With LDA, we obtain for the point defect Te_Se (next to 3 Cd and 1 Mg) in ordered Mg0.125Cd0.75Zn0.125Se [P-42m] (substituted fraction x = 1/16) a calculated largest energy gap near the Fermi level of 0.537 eV and a calculated energy gap between occupied and unoccupied states of 0.537 eV.

With HISS+SOC, we obtain for a film, in (311) orientation, of purple plague (AuAl2) (thickness ~13 Å, Sn replacing the outermost Al atoms) a D(E) averaged from about 0.2 eV below to about 0.2 eV above E_F of 0.311 states/eV per atom.

With HSE12s, we obtain for Co8Ni4PdPt3 [P3m1] a D(E) averaged from about 0.4 eV below to about 0.4 eV above E_F of 0.302 states/eV per atom, a near-E_F spin polarization of -10.73 % and a largest single-site spin moment (m_max) of 2.331 Bohr magnetons.

Calculations on an isolated sheet of nickel(II) chloride (NiCl2) [P6_3mc] (1 monolayer) with LDA yield an E_vac − E_VBM of 6.63 eV.

With HISS, we obtain for the (11-20) facet of Al2As5BIn2 [R3m] (t_film = 8.0 Å) a calculated smallest valence-to-conduction band gap at the same k-point of 2.029 eV.

Calculations on ordered CsCaP0.5As0.5 [P4mm] with SevenNet-l3i5 (machine-learned potential) yield a bulk modulus of 15 GPa.

Calculations on A15 AuNb3 with r2SCAN+D3(BJ) yield a D(E) averaged from about 0.4 eV below to about 0.4 eV above E_F of 1.140 states/eV per atom.

With HSE06, we obtain for the point defect Mg_Ti in ordered Zr0.5Ti0.5Fe [P4/mmm] (substituted fraction x = 1/8) (remark: doubtful) a substitution energy of 1.37 eV.

Calculations on CuFrO [Cmcm] with HSE06 yield a calculated largest energy gap near the Fermi level of 2.071 eV and a calculated energy gap between occupied and unoccupied states of 2.071 eV.

With LDA, we obtain for the point defect Au_Cu in Cu3Ge2Sc3Si [P31m] (substituted fraction x = 1/9) (remark: doubtful: it includes the strain energy of another functional's geometry) a substitution energy of -0.30 eV.

With PET-MAD-S 1.6 (machine-learned potential), we obtain for lanthanum sesquisulfide (La2S3) [R-3c] a G_H of 18.28 GPa, a VRH-averaged elastic modulus E of 49.26 GPa, an elastic constant C11 of 89.66 GPa, an elastic constant C12 of 52.52 GPa, an elastic constant C13 of 39.74 GPa and an elastic constant C33 of 59.39 GPa.

Calculations on the (110) facet of Br2TaTe2 [C2/m] (t_film = 11.1 Å) with HSE06 yield a work function of 5.29 eV.

With HSE06, we obtain for ordered Cd0.5Hg0.5S0.25Te0.75 [P1] a calculated largest energy gap near the Fermi level of 0.329 eV and a calculated energy gap between occupied and unoccupied states of 0.329 eV.

Calculations on the point defect Li_Ag in CsCl-type AgCd (25% Li doping) with rev-vdW-DF2 yield a D(E) averaged from about 0.4 eV below to about 0.4 eV above E_F of 0.261 states/eV per atom.

Calculations on the point defect V_Cd× (site 1 of 2) in CdO3Zn2 [Pm] (24-atom simulation cell) with PBEsol (remark: doubtful: the moment doesn't fit the electron count, so bands are partly filled on this k-mesh) yield a total spin magnetic moment of the cell of 1.799 Bohr magnetons and a largest single-site spin moment (m_max) of 0.345 Bohr magnetons.

Calculations on Cd substituting for Zn (14-fold site) in NbCu2Zn3 [P4/mmm] (1 in 12) with HSE06 yield a D(E) averaged from about 0.4 eV below to about 0.4 eV above E_F of 0.287 states/eV per atom.